Computed values

| Compound | Space group | Theory | Result | observed |
|---|---|---|---|---|
| Y2Se3 (diyttrium triselenide) | No. 70 | hybrid DFT (HSE06) | calculated E_g^dir 2.12 eV | - |
| Ba2Mg3H10 | No. 12 | hybrid DFT (HSE06) | calculated E_g^dir 4.47 eV | - |
| NaSbF6 (sodium antimony hexafluoride) | No. 225 | hybrid DFT (HSE06) | calculated E_g^dir 7.71 eV | - |
| PbUO2(SeO3)2 | No. 26 | r2SCANh | calculated E_g^dir 3.14 eV; D_calc 5.97 g/cm³; energy above the lowest-energy combination of other phases -14 meV atom⁻¹ | - |
| MgZnS2 | No. 33 | hybrid DFT (HSE06) | calculated E_g^dir 4.03 eV | - |
| KClO2 (potassium chlorite) | No. 63 | hybrid DFT (HSE06) | calculated E_g^dir 4.73 eV | - |
| AlSiCN | No. 26 | hybrid DFT (HSE06) | calculated E_g^dir 4.25 eV | - |
| ZnBeO2 | No. 122 | hybrid DFT (HSE06) | calculated E_g^dir 4.62 eV | - |
| Cu2ZnSiTe4 | I-4 | hybrid DFT (HSE06) | calculated E_g^dir 1.44 eV | Cu2ZnSiTe4 (tetragonal, I-42m): band gap = 1.47 eV |
| BaB4S7 | Pmn21 | hybrid DFT (HSE06) | calculated E_g^dir 3.77 eV; D_calc 3.38 g/cm³; energy above the lowest-energy combination of other phases 18 meV atom⁻¹ | - |
| BiInO4 | No. 65 | hybrid DFT (HSE06) | calculated E_g^dir 0.73 eV | - |
| Na2OsO4 | No. 189 | hybrid DFT (HSE06) | calculated E_g^dir 1.92 eV; calculated fundamental gap including spin–orbit effects 1.78 eV | - |